Simulation summary

Crystal & Space group & Method & Result \\
\hline
W2GaSi3 & P4mm & r2SCAN & unscreened intraband plasma energy 3.65 eV; smallest principal value of unscreened ħω_p 2.30 eV; lowest plasmon frequency 21.13 eV; fraction of incident sunlight absorbed by an opaque specimen 55 %; luminous transmittance T$_{lum}$ for a 10 nm thin film 28 %; width of the photon-energy range with hyperbolic dispersion 0.00 eV \\
ZnSc$_{4}$N$_{2}$S & No. 187 & r2SCAN & unscreened intraband plasma energy 2.86 eV; smallest principal value of unscreened ħω_p 1.42 eV; lowest plasmon frequency 13.99 eV; fraction of incident sunlight absorbed by an opaque specimen 55 %; luminous transmittance T$_{lum}$ for a 10 nm thin film 50 %; width of the photon-energy range with hyperbolic dispersion 0.00 eV \\
CrMn$_{2}$ZnN & No. 123 & r2SCAN & unscreened intraband plasma energy 1.99 eV; smallest principal value of unscreened ħω_p 1.78 eV; lowest plasmon frequency 14.43 eV; fraction of incident sunlight absorbed by an opaque specimen 48 %; luminous transmittance T$_{lum}$ for a 10 nm thin film 27 %; width of the photon-energy range with hyperbolic dispersion 0.00 eV \\
CaYCu$_{2}$ & No. 123 & r2SCAN & unscreened intraband plasma energy 5.09 eV; smallest principal value of unscreened ħω_p 4.57 eV; lowest plasmon frequency 10.07 eV; negative of the ratio of the real to the imaginary part of the permittivity at 633 nm 0.49; fraction of incident sunlight absorbed by an opaque specimen 38 %; luminous transmittance T$_{lum}$ for a 10 nm thin film 50 % \\
Y$_{2}$NiN$_{2}$ & No. 139 & r2SCAN & unscreened intraband plasma energy 1.58 eV; smallest principal value of unscreened ħω_p 1.18 eV; lowest plasmon frequency 10.74 eV; fraction of incident sunlight absorbed by an opaque specimen 59 %; luminous transmittance T$_{lum}$ for a 10 nm thin film 58 %; width of the photon-energy range with hyperbolic dispersion 0.00 eV \\
Ca$_{2}$Rh$_{3}$Si$_{5}$ & No. 15 & r2SCAN & unscreened intraband plasma energy 2.10 eV; smallest principal value of unscreened ħω_p 1.84 eV; lowest plasmon frequency 17.71 eV; fraction of incident sunlight absorbed by an opaque specimen 47 %; luminous transmittance T$_{lum}$ for a 10 nm thin film 32 %; width of the photon-energy range with hyperbolic dispersion 0.00 eV \\
Pd$_{8}$CuGa$_{2}$ & No. 71 & r2SCAN & unscreened intraband plasma energy 4.14 eV; negative of the ratio of the real to the imaginary part of the permittivity at 633 nm 0.42; fraction of incident sunlight absorbed by an opaque specimen 35 %; luminous transmittance T$_{lum}$ for a 10 nm thin film 24 %; width of the photon-energy range with hyperbolic dispersion 0.00 eV; interband ε$_{2}$ averaged over 800–2500 nm 47 \\
Y3Ru2Pt & P4/mmm & r2SCAN & unscreened intraband plasma energy 4.69 eV; smallest principal value of unscreened ħω_p 4.26 eV; lowest plasmon frequency 11.73 eV; negative of the ratio of the real to the imaginary part of the permittivity at 633 nm 0.36; fraction of incident sunlight absorbed by an opaque specimen 40 %; luminous transmittance T$_{lum}$ for a 10 nm thin film 35 % \\
Sc$_{4}$Pt$_{2}$Ag & No. 166 & r2SCAN & unscreened intraband plasma energy 3.27 eV; lowest plasmon frequency 11.86 eV; negative of the ratio of the real to the imaginary part of the permittivity at 633 nm 0.37; fraction of incident sunlight absorbed by an opaque specimen 47 %; luminous transmittance T$_{lum}$ for a 10 nm thin film 49 %; width of the photon-energy range with hyperbolic dispersion 0.00 eV \\
TiNbB$_{2}$ & No. 38 & r2SCAN & unscreened intraband plasma energy 4.75 eV; smallest principal value of unscreened ħω_p 3.55 eV; lowest plasmon frequency 21.51 eV; fraction of incident sunlight absorbed by an opaque specimen 47 %; luminous transmittance T$_{lum}$ for a 10 nm thin film 25 %; width of the photon-energy range with hyperbolic dispersion 0.00 eV \\
MnNiGe & P-62m & r2SCAN & unscreened intraband plasma energy 3.54 eV; smallest principal value of unscreened ħω_p 3.41 eV; lowest plasmon frequency 17.99 eV; fraction of incident sunlight absorbed by an opaque specimen 46 %; luminous transmittance T$_{lum}$ for a 10 nm thin film 25 %; width of the photon-energy range with hyperbolic dispersion 0.00 eV \\
Zr2GeSb & R-3m & r2SCAN & unscreened intraband plasma energy 4.09 eV; smallest principal value of unscreened ħω_p 2.64 eV; lowest plasmon frequency 16.93 eV; fraction of incident sunlight absorbed by an opaque specimen 51 %; luminous transmittance T$_{lum}$ for a 10 nm thin film 24 %; width of the photon-energy range with hyperbolic dispersion 0.10 eV \\
Fe3Al & I4/mmm & r2SCAN & unscreened intraband plasma energy 5.77 eV; lowest plasmon frequency 18.57 eV; negative of the ratio of the real to the imaginary part of the permittivity at 633 nm 0.22; fraction of incident sunlight absorbed by an opaque specimen 38 %; luminous transmittance T$_{lum}$ for a 10 nm thin film 26 %; width of the photon-energy range with hyperbolic dispersion 0.00 eV \\
CuAgZnAl & No. 99 & r2SCAN & unscreened intraband plasma energy 7.65 eV; smallest principal value of unscreened ħω_p 7.31 eV; lowest plasmon frequency 12.83 eV; negative of the ratio of the real to the imaginary part of the permittivity at 633 nm 0.31; fraction of incident sunlight absorbed by an opaque specimen 28 %; luminous transmittance T$_{lum}$ for a 10 nm thin film 16 % \\
ScIr$_{2}$B$_{2}$ & No. 139 & r2SCAN & unscreened intraband plasma energy 5.27 eV; smallest principal value of unscreened ħω_p 4.74 eV; lowest plasmon frequency 8.93 eV; fraction of incident sunlight absorbed by an opaque specimen 47 %; luminous transmittance T$_{lum}$ for a 10 nm thin film 35 %; width of the photon-energy range with hyperbolic dispersion 0.00 eV \\
Ba$_{2}$In$_{4}$Ga$_{3}$Ge & No. 115 & r2SCAN & unscreened intraband plasma energy 4.42 eV; smallest principal value of unscreened ħω_p 2.06 eV; lowest plasmon frequency 11.18 eV; negative of the ratio of the real to the imaginary part of the permittivity at 633 nm 0.06; fraction of incident sunlight absorbed by an opaque specimen 38 %; luminous transmittance T$_{lum}$ for a 10 nm thin film 19 % \\
Ca$_{3}$Mg$_{4}$Sn$_{4}$ & No. 71 & r2SCAN & unscreened intraband plasma energy 1.60 eV; smallest principal value of unscreened ħω_p 0.87 eV; lowest plasmon frequency 12.29 eV; fraction of incident sunlight absorbed by an opaque specimen 49 %; luminous transmittance T$_{lum}$ for a 10 nm thin film 11 %; width of the photon-energy range with hyperbolic dispersion 0.11 eV \\
Ca$_{2}$PdAg & No. 225 & r2SCAN & unscreened intraband plasma energy 5.68 eV; lowest plasmon frequency 5.17 eV; negative of the ratio of the real to the imaginary part of the permittivity at 633 nm 1.7; fraction of incident sunlight absorbed by an opaque specimen 30 %; luminous transmittance T$_{lum}$ for a 10 nm thin film 53 %; interband ε$_{2}$ averaged over 800–2500 nm 20 \\
CaCu5-type NdIr$_{5}$ & - & r2SCAN & unscreened intraband plasma energy 5.50 eV; smallest principal value of unscreened ħω_p 4.86 eV; lowest plasmon frequency 10.28 eV; negative of the ratio of the real to the imaginary part of the permittivity at 633 nm 0.69; fraction of incident sunlight absorbed by an opaque specimen 29 %; luminous transmittance T$_{lum}$ for a 10 nm thin film 19 % \\
LaNi2Sn2 & I4/mmm & r2SCAN & unscreened intraband plasma energy 4.61 eV; smallest principal value of unscreened ħω_p 4.30 eV; lowest plasmon frequency 12.96 eV; fraction of incident sunlight absorbed by an opaque specimen 49 %; luminous transmittance T$_{lum}$ for a 10 nm thin film 36 %; width of the photon-energy range with hyperbolic dispersion 0.00 eV \\
SrZr$_{3}$N$_{4}$ & No. 194 & r2SCAN & unscreened intraband plasma energy 4.43 eV; smallest principal value of unscreened ħω_p 3.78 eV; lowest plasmon frequency 2.21 eV; extent of the optically clear region above the plasmon energy 0.32 eV; negative of the ratio of the real to the imaginary part of the permittivity at 633 nm 2.8; fraction of incident sunlight absorbed by an opaque specimen 41 % \\
Y$_{2}$RuZn & No. 225 & r2SCAN & unscreened intraband plasma energy 4.82 eV; lowest plasmon frequency 12.66 eV; fraction of incident sunlight absorbed by an opaque specimen 44 %; luminous transmittance T$_{lum}$ for a 10 nm thin film 31 %; interband ε$_{2}$ averaged over 800–2500 nm 28 \\
In$_{4}$GaSn$_{4}$ & No. 10 & r2SCAN & unscreened intraband plasma energy 7.72 eV; smallest principal value of unscreened ħω_p 7.40 eV; lowest plasmon frequency 12.56 eV; negative of the ratio of the real to the imaginary part of the permittivity at 633 nm 1.4; fraction of incident sunlight absorbed by an opaque specimen 13 %; luminous transmittance T$_{lum}$ for a 10 nm thin film 12 % \\
Ba$_{2}$Zn$_{3}$ & No. 64 & r2SCAN & unscreened intraband plasma energy 3.02 eV; smallest principal value of unscreened ħω_p 2.47 eV; lowest plasmon frequency 8.96 eV; negative of the ratio of the real to the imaginary part of the permittivity at 633 nm 0.25; fraction of incident sunlight absorbed by an opaque specimen 38 %; luminous transmittance T$_{lum}$ for a 10 nm thin film 30 % \\